DFT results

Sr4Pt3Ag [No. 25] | r²SCAN | real part of the relative permittivity at 633 nm: 1.8 | imaginary part of the dielectric function at 633 nm: 14